{"formula": "SnV(PO4)2", "sg": "#11", "xc": "r²SCAN+U", "EFG V_zz (Sn) [×10²¹ V/m²]": -7.20, "Sn quadrupolar asymmetry parameter η_Q": 0.93, "EFG V_zz (V) [×10²¹ V/m²]": -4.73, "V quadrupolar asymmetry parameter η_Q": 0.12, "size of the V NMR quadrupolar coupling C_Q [MHz]": 5.95, "highest nuclear quadrupole resonance frequency of vanadium [MHz]": 1.27}
{"formula": "Dy2Au2Sn", "sg": "#136", "xc": "r2SCAN", "EFG V_zz (Sn) [×10²¹ V/m²]": 3.88, "Sn quadrupolar asymmetry parameter η_Q": 0.00}